First-principles data

amorphous InGaZnO4 of low density (5.24 g/cm³), O atom (neighbours Zn at 2.07 Å (which has 4 O), Zn at 2.07 Å (4 O), In at 2.09 Å (4 O), In at 2.21 Å (5 O); 2.73 Å from the defect) at an O vacancy (charge +2; the missing O was bonded to 2 In, 1 Ga and 1 Zn; nearest metals Zn at 1.9 Å, Ga at 2.0 Å, In at 2.3 Å, In at 3.1 Å and In at 3.6 Å) by LAK ΔSCF on r2SCAN geometries (remark: not checked against measurements; a learned potential made the glass; includes a lasting rearrangement of the glass; without the cell's charged background, about 0.2 eV higher per unit of positive charge) → O 1s core-level binding energy shift relative to the O average in the defect-free film -0.15 eV